First-principles data

With RPBE, we obtain for interstitial S impurity at the asymmetric Σ75 grain boundary (3 -4 0)/(2 -11 10) of bcc Mo, misorientation angle 52.2° (site ranked 2 of 93 from the most stable by a learned potential, 0.67 solute atoms per nm²) (remark: not checked against measurements) a segregation energy, E_seg = E(segregated) − E(most stable site in bulk Mo) of -2.64 eV.